First-principles data

Compound & Symmetry & System & Theory & Calculated band gap [eV] \\
\hline
Bi2O2Se(101) slab & I4/mmm, tetragonal & 11.2 Å thick film & PBE0@PBE & 2.7 \\
In2SeS & P-3m1 & sheet, 4 layers & GGA-PBE & 0.8 \\